First-principles data

Within r²SCAN, Ti2SiP3 [P-4m2] is found to have a plasma frequency of 3.76 eV, a rms Fermi velocity of 5.41 ×10⁵ m/s, a resistivity times mean free path of 19.8 ×10⁻¹⁶ Ω m², a lowest plasma frequency of 1.61 eV, a highest plasma frequency of 4.46 eV and a resistivity times mean free path along best axis of 14.2 ×10⁻¹⁶ Ω m².